DFT results

nickel metavanadate in P2$_{1}$/c was studied in r2SCAN meta-GGA, where its E$_{form}$ equals -2.22 eV/atom. Y$_{2}$GaP$_{3}$ in Imm2 was studied in r2SCAN+rVV10, where its E$_{form}$ equals -1.40 eV/atom. CoSi$_{2}$Bi in P4/nmm was studied in r2SCAN+rVV10, where its E$_{form}$ equals 0.05 eV/atom. Tl$_{2}$SnS$_{3}$ in Pnma was studied in r2SCAN+rVV10, where its E$_{form}$ equals -0.52 eV/atom. Ta$_{2}$Au$_{2}$Ge in P1 was studied in r2SCAN meta-GGA, where its E$_{form}$ equals -0.17 eV/atom. Tl2InTaS5 in C2/m was studied in r2SCAN meta-GGA, where its E$_{form}$ equals -0.80 eV/atom. ScMn$_{3}$Si in Pnma was studied in r2SCAN meta-GGA, where its E$_{form}$ equals -0.37 eV/atom. Within r2SCAN meta-GGA, NaV$_{2}$O$_{4}$ in Pnma is found to have an E$_{form}$ of -2.57 eV/atom. B$_{2}$SeS$_{2}$ in I$\bar{4}$2d was studied in r2SCAN+rVV10, where its E$_{form}$ equals -0.40 eV/atom. BiScSnO$_{5}$ in Pna2$_{1}$ was studied in r2SCAN+rVV10, where its E$_{form}$ equals -2.38 eV/atom. Ru2SiO7 in P2221 was studied in r2SCAN+rVV10, where its E$_{form}$ equals -1.64 eV/atom. NbPSe in Immm was studied in r2SCAN meta-GGA, where its E$_{form}$ equals -0.83 eV/atom. Zr$_{3}$Os$_{3}$AlSi$_{2}$ in P$\bar{6}$2m was studied in r2SCAN meta-GGA, where its E$_{form}$ equals -0.83 eV/atom. Ti$_{3}$Nb$_{2}$Sb in C2/m was studied in r2SCAN meta-GGA, where its E$_{form}$ equals -0.19 eV/atom. BaY$_{2}$Te$_{4}$ in Pnma was studied in r2SCAN meta-GGA, where its E$_{form}$ equals -1.85 eV/atom. Within r2SCAN+rVV10, Sc4As2S3 in I4/mmm is found to have an E$_{form}$ of -1.81 eV/atom.